At the PBEsol on r2SCAN geometries level, ruthenium diffusion by exchange with a vacancy in titanium monosilicide (Pnma, #62) (replacing titanium, paired with a titanium vacancy, with b < c < a) (remark: not checked against measurements) shows a binding energy of the solute–vacancy pair (positive values mean binding) of 0.47 eV.
According to PBEsol on r2SCAN geometries, K migration by the vacancy mechanism in ZrN (Fm-3m) (on Zr's site, paired with a vacancy of Zr) (remark: not checked against measurements) has a binding energy of the solute–vacancy pair (positive values mean binding) of 0.03 eV.
At the DFT-r2SCAN level, silicon diffusion by exchange with a vacancy in niobium carbide (Fm3̄m, #225) (C-site substitutional–vacancy pair, vacancy also on the C site) (remark: not checked against measurements) shows a binding energy of the solute–vacancy pair (positive values mean binding) of 0.00 eV.
According to optB86b-vdW on r2SCAN geometries, vanadium diffusion by exchange with a vacancy in platinum dialuminide (Fm3̄m, #225) (Al-site substitutional–vacancy pair, vacancy also on the Al site) (remark: not checked against measurements) has a binding energy of the solute–vacancy pair (positive values mean binding) of 0.03 eV.
According to DFT-r2SCAN, Pd migration by the vacancy mechanism in IrAl (Pm-3m) (on Al's site, paired with a vacancy of Al) (remark: not checked against measurements; the ideal crystal is unstable in this method; may not be converged with the cell's size) has a binding energy of the solute–vacancy pair (positive values mean binding) of -0.33 eV.
According to DFT-r2SCAN, nickel diffusion by exchange with a vacancy in titanium (P6₃/mmc, #194) (Ti-site substitutional–vacancy pair, vacancy also on the Ti site) (remark: not checked against measurements) has a binding energy of the solute–vacancy pair (positive values mean binding) of 0.18 eV.
At the RPBE on r2SCAN geometries level, Rh migration by the vacancy mechanism in Mo2C (Pbcn) (on Mo's site, paired with a vacancy of Mo, axes a < c < b) (remark: not checked against measurements) shows a binding energy of the solute–vacancy pair (positive values mean binding) of 0.42 eV.
According to PBEsol on r2SCAN geometries, lithium diffusion by exchange with a vacancy in molybdenum mononitride (Pnma, #62) (replacing molybdenum, paired with a molybdenum vacancy, with b < c < a) (remark: not checked against measurements; the perfect host can distort, which makes this less sure; a structure wasn't relaxed in its final electronic state) has a binding energy of the solute–vacancy pair (positive values mean binding) of -0.13 eV.